Simulation summary

## Rh2CdSn (Fm-3m)
DFT-PBEsol results
mass per unit volume: 11.30 g/cc
DOS(E<sub>F</sub>): 0.77 per eV per atom